Computed values

According to HSE06, Zn$_3$CdMgS$_5$ [R3m, No. 160] has a calculated density of 3.801 g/cm3, an avg. NN distance r$_{NN}$ of 2.382 Å, an a-axis length of 3.925 Å, a unit cell dimension c of 48.45 Å and an average distance from the S site to its 4 nearest neighbors of 2.412 Å.

At the PBEsol level, TiAgNaRb$_2$Se$_4$ [C222, No. 21] (under 2 GPa pressure) (remark: without LO-TO splitting) shows a highest Γ-point phonon frequency of 340 cm⁻¹.